* bare ruthenium(0001), reaction C2H5S* + H2 → EtSH + H* at a full inhibitor layer of ethanethiol (bound by EtSH → C2H5S* + ½ H2; 6.3 per nm²), A = 1.57 nm² per cell: r2SCAN+rVV10 (remark: this method missed its lab check on layers' densities and losses; a lower path may exist) E$_{a}$ from the adsorbed state 0.78 eV, ΔE$_{TS}$ (vs. separated reactants) 0.74 eV, highest energy barrier from a minimum lying on the path itself 1.15 eV
* Pd (space group Fm-3m), N trapped at a vacancy: RPBE on rescaled r2SCAN geometries (remark: not checked against measurements; run without spin, though r2SCAN would give the crystal moments) log10 of the vacancy-to-host-atom ratio at which half of the nitrogen is trapped at 100 °C -5.1, log10 of the vacancy-to-host-atom ratio at which half of the nitrogen is trapped at 400 °C -3.0, log10 of the vacancy-to-host-atom ratio at which half of the nitrogen is trapped at 800 °C -2.0
* ion-pair production in the gas phase (e + AlH(OH) → Al(OH)⁺ + H⁻ + e): PBE0-D3(BJ)//ωB97X-D3(BJ) (remark: not checked against measurements) E$_{th}$ (thermochemical, 0 K) 9.82 eV
* the gas-phase reaction Y(iPr)3 → Y(iPr)2 + iPr: r2SCAN-D4//PBE0-D3(BJ) (remark: not checked against measurements) ΔH$_{diss}$(298 K) of the bond 224.9 kJ mol⁻¹
* second transition state in the aqueous cleavage of the Si-O bond of Si(OSiH3)2(OH)-OSiH3 (a cluster model of SiO2) by HF with HCl, 3 further explicit waters, etchant at 1 mol/L, its parts already together, associative path; at this point: H transfer: ωB97M-V/SMD//B3LYP-D4 WBI of the Si–O bond to the leaving group 0.47, IAO net charge q(Si) of the central atom 1.93 e, IAO atomic charge on the departing O atom -0.90 e
* monoclinic HfO$_{2}$ (space group P2$_{1}$/c), Hf$_\text{i}$ defect, total magnetic moment 1 μB for q = +1 and 0 μB for q = 0, metastable configuration at q = +1: DD-r2SCAN (remark: such values missed their lab check) vertical emission energy for recombination of a conduction band electron with the defect in charge state +1 0.61 eV, Franck-Condon photoionization energy for electron release from charge 0 2.15 eV
* NH$_{2}$ elimination from gaseous GeCl(NH$_{2}$)$_{2}$⁺ yielding GeCl(NH$_{2}$)⁺: ωB97M-V//ωB97X-D3(BJ) (remark: not checked against measurements) ΔE of dissociation at 0 K 4.08 eV
* a shorted capacitor of wurtzite Al0.67Sc0.33N (0001) between Ti-ended TiN(111) electrodes, 8 cation planes thick, ordered alloy with zigzag chains of the rarer cation, rock-salt TiN strained to fit the film, abrupt single-domain model, with 2/3 N added for each outermost cation at its top interface, polarized away from the top interface: RPBE on r2SCAN+rVV10 geometries (remark: the same calculation in HSE06 missed its lab check; the electrode is strained by up to 5.6%; an electrode reconstructed) electron Schottky barrier height with polarization pointing away from the interface 1.71 eV, electron barrier Φ$_{e}$ at the interface with positive bound polarization charge 1.52 eV, hole Schottky barrier height with polarization pointing away from the interface 1.30 eV, hole Schottky barrier height with polarization pointing toward the interface 1.49 eV
* gaseous Ta(NH2)⁻, quartet, anion of: amidotantalum: ωB97X-D3(BJ) ZPVE 0.617 eV
* Ta-substituted InGaZnO$_{4}$ (R3m, 11.1% of the In sublattice, 1.4×10²¹ cm⁻³), non-SOC calculation, crystal with distinct Ga and Zn layers, ordered array of charge-neutral dopants, undoped lattice constants from r2SCAN: HSE06 on r2SCAN geometries (remark: not checked against measurements) Fermi level position with respect to the conduction band edge (E$_{F}$ − E$_{c}$) 1.825 eV
* gas-phase dissociative ionization e⁻ + SiF2(OEt) → SiF(OEt) + F⁺ + 2 e⁻: ωB97M-V//ωB97X-D3(BJ) (remark: not checked against measurements) E$_{th}$ (thermochemical, 0 K) 21.72 eV
* thermally activated (plasma-free) ALD of TaSi$_{2}$ on TaSi$_{2}$(10$\bar{1}$2) with Si termination, exposures in the order TaF$_{5}$, SiCl$_{4}$, H$_{2}$, doses: 10 Pa for 2 s then 100 Pa for 10 s then 100 Pa for 10 s, with 5 s purges: a mean-field microkinetic model on r2SCAN+rVV10//rev-vdW-DF2 (worse than guessing on published processes) (remark: this model missed its lab check; some by-products' volatility is assumed; no growth of TaSi2; that may be false, as this functional puts deposition too far uphill) net growth per cycle (GPC) of Si at 100 °C 0.00 atoms/nm², net growth per cycle (GPC) of Ta at 100 °C 0.00 atoms/nm², net growth per cycle (GPC) of Si at 200 °C 0.00 atoms/nm², net growth per cycle (GPC) of Ta at 200 °C 0.00 atoms/nm², net growth per cycle (GPC) of Si at 400 °C 0.045 atoms/nm², net growth per cycle (GPC) of Ta at 400 °C 0.076 atoms/nm²
* H-terminated Si(111) (one H per top Si atom) with 3.5 H per nm² additionally adsorbed, removal of one surface atom as SiH4(g), surface area of 1.15 nm² per cell: RPBE//r2SCAN+rVV10 (remark: not checked against measurements; a rebuilt layer, which a real surface needn't reach; an upper bound) removal energy at the easiest site found, with any ligands taken from the surface 0.63 eV
* amorphous InGaZnO4 of low density (4.75 g/cm³), O atom (bonded to 2 In, 1 Ga and 1 Zn; 3.40 Å from the defect) at an O vacancy (charge 0; the missing O was bonded to 2 In and 1 Ga; nearest metals Ga at 1.9 Å, In at 1.9 Å, In at 2.4 Å, Zn at 3.3 Å and Zn at 3.4 Å): r2SCAN (remark: not checked against measurements; a learned potential made the glass; the structure isn't a minimum in HSE06; with the core hole its sign may differ) O 1s binding energy shift without final-state effects, relative to the O average in the defect-free film 0.75 eV, initial-state chemical shift of the O 1s XPS binding energy from the same atom's defect-free value 0.14 eV
* FeB-type TiSi(010) / 4 atomic planes of hcp Ru(0001) / FeB-type TiSi(010) junction, stack listed bottom to top, 3:15:3 surface unit cells, maximum strain 2.1%, twist between close-packed rows of successive crystals 8° then 8°: PBEsol (remark: the same calculation in r2SCAN missed its lab check; an idealized interface; a lower structure may exist) adhesion work at the Ru/top TiSi interface 4.58 J m-2
* gaseous ReS, name: rhenium monosulfide: ωB97M-V//ωB97X-D3(BJ) (remark: not checked against measurements; includes a large, rough spin-orbit shift; a ground state's spin is unsure) E(neutral) − E(anion) with both at the neutral equilibrium geometry 2.28 eV, adiabatic electron affinity (AEA) 2.29 eV